DFT-r2SCAN gives the (11-1) surface plane of K$_3$WN$_3$ in C2/m, #12 an ionization potential of 2.43 eV.

DFT-r2SCAN gives BaLaY$_3$Si$_3$O$_{13}$ in P2$_1$, #4 a volume of 13.2 Å3/atom.

DFT-r2SCAN predicts that YSi9O2 in P-3m1 has a total magnetic moment per atom of 0.00 μB per atom.

DFT-r2SCAN gives MgBeBN in P-3m1, #164 a ΔE$_f$ of -0.80 eV/atom.

optB86b-vdW gives Pt2IrSe4 in R-3m a ΔE$_f$ of -0.26 eV/atom.

r2SCAN+U predicts that LaCuO$_3$ in P2$_1$/c, #14 has a calculated density of 5.96 g/cc and an energy above the convex hull of competing phases of 38 meV/atom.

r2SCAN, from the optical spectrum gives Mg$_3$TiO$_4$ in Pm-3m, #221 an intraband plasma energy ħω_p of 2.24 eV.

r2SCAN+rVV10 predicts that the (210) surface plane of perovskite-type YRh$_3$B in Pm-3m, #221 has a surface energy per unit area of 2.68 J/m².

Boltzmann equation in r2SCAN+rVV10 gives TlHg$_3$Cd$_3$SnAs$_3$Se$_{12}$ in R3, #146 a r2SCAN+vdW average phonon linewidth-to-frequency ratio at 300 K of 8.4 %.

r2SCAN+rVV10 gives Sm$_3$Bi$_4$ in P4/nmm, #129 a ΔE$_f$ of -0.96 eV/atom.

DFT-r2SCAN predicts that Ni2ZnIn in Fm-3m has a volume of 13.4 Å3/atom.

r2SCAN+rVV10 predicts that the (21-30) surface plane of SrIn$_2$P$_2$ in P6$_3$/mmc, #194 has a surface energy per unit area of 0.94 J/m².

r2SCAN+U gives MnTiO$_4$ in Cmmm, #65 a ΔE$_f$ of -2.56 eV/atom.

r2SCAN+rVV10 predicts that Cs2Ag2Cu2TaVTe8 in P2 has a ΔE$_f$ of -0.49 eV/atom.

DFT-r2SCAN gives Li2Si3O7 in Cmc21 a total magnetic moment per atom of 0.00 μB per atom.

DFT-r2SCAN predicts that LiAl$_4$ in I4/m, #87 has a total magnetic moment per atom of 0.00 μB per atom.

r2SCAN+U predicts that ordered Sr$_{1.5}$Ca$_{0.5}$MnO$_4$ in P4mm, #99 has a total magnetic moment per atom of 0.00 μB per atom.

DFT-r2SCAN gives Be$_{12}$AlB$_6$ in C2/m, #12 a volume of 8.1 Å3/atom.

DFT-PBEsol gives LaTe$_3$ in Cmcm, #63 a room-temperature resistivity of 31.8 μΩ cm.

Boltzmann equation in PET-OMat, on a structure that the potential relaxed and DFT didn't predicts that NaCaTmS$_3$ in Imm2, #44 (temperature: 300) has an isotropic average of the lattice thermal conductivity κ$_l$ at 300 K from MLP-based BTE calculations of 4.26 W m-1 K-1, a κ$_L$ along the highest-κ$_L$ direction (BTE, MLIP, 300 K) of 5.87 W m-1 K-1, a lattice thermal conductivity along the least conductive direction at 300 K (BTE, machine-learned potential) of 2.53 W m-1 K-1, a max/min LTC anisotropy at 300 K (MLIP-BTE) of 2.32, an average lattice thermal conductivity without isotope scattering at 300 K from the Boltzmann transport equation with a machine-learned interatomic potential of 4.28 W m-1 K-1 and a MLIP-predicted mean relative line width of the phonon modes at 300 K from the Peierls-Boltzmann equation of 2.34 %.

DFT-r2SCAN gives the (40-1) surface plane of NiCu$_4$Al$_5$ in C2/m, #12 (no spin) a work function Φ of 4.51 eV.

DFT-r2SCAN predicts that Sc$_4$MgPdAu$_9$ in I4, #79 has a total magnetic moment per atom of 0.00 μB per atom.

Boltzmann transport at a constant relaxation time (r2SCAN's bands fitted to HSE06's, with spin-orbit coupling) gives tetragonal copper zinc titanium sulfide (Cu2ZnTiS4) in #82 (temperature: 300, bands: hse06, doping: 19) a Seebeck coefficient at 300 K and an electron concentration of 10¹⁹ cm⁻³ in the constant relaxation time approximation of -282 μV/K, an electron conductivity effective mass at 300 K and a carrier concentration of 10¹⁹ cm⁻³ of 0.88 m₀, an n-type complexity factor N$_v$*K* at 300 K and n = 10¹⁹ cm⁻³ of 1.0, a maximum n-type power factor at 300 K (τ = 10 fs) of 4.0 μW/(cm K²), a best-axis power factor S²σ at optimal electron doping at 300 K for a relaxation time of 10 fs of 6.4 μW/(cm K²) and a thermoelectric power factor (PF) anisotropy ratio, best/worst axis, with electron doping optimized for the best axis (T = 300 K) of 2.3.

r2SCAN+rVV10 predicts that CsRu(CN)$_3$ in Fm-3m, #225 has an absolute Raman efficiency of the dominant line in the 1800–2800 cm⁻¹ window of 4421.4 10⁻⁹ per cm and steradian.

r2SCAN+DMFT at 600 K with a fixed double counting, paramagnetic, with an assumed rate for phonons gives tetragonal MnFeAs (double counting: fixed, bands: r2scan, kelvin: 600) a ρ$_{DMFT}$(600 K) of 212 μΩ cm and a thermopower S (DMFT, PM phase, 600 K) of -9 μV/K.

Boltzmann equation in r2SCAN predicts that Sn$_2$As$_5$ in P-1, #2 has a Wigner coherence term as a fraction of the total lattice thermal conductivity at 300 K (r2SCAN, Boltzmann transport) of 4.14 % and an average frequency-normalised phonon broadening at 300 K at the r2SCAN level of 1.3 %.

DFT-r2SCAN predicts that Y2Ti3O9 in P212121 has a calculated density of 4.73 g/cc and a cohesive energy of 6.96 eV/atom.

DFT-HSE06 gives SrScO(BO$_3$) in Pnma, #62 a total magnetic moment per atom of 0.00 μB per atom.

r2SCAN+rVV10 gives Rb$_2$GeCl$_6$ in Fm-3m, #225 a bulk elastic modulus of 19 GPa.

phonons alone in r2SCAN, at 300 K gives Li$_2$PdSi in F-43m, #216 (spin-orbit: if heavy) a phonon contribution to the electrical resistivity at 300 K of 9.24 μΩ cm and an electron MFP at 300 K (r²SCAN, incl. SOC correction if any) of 9.2 nm.

DFT-r2SCAN predicts that the (101) surface plane of Sc$_8$Hf$_3$TaN$_{12}$ in C2/m, #12 has a surface energy per unit area of 1.53 J/m².

DFT-r2SCAN gives the (221) surface plane of MnAg$_3$ in Pm-3m, #221 a work function Φ of 4.19 eV.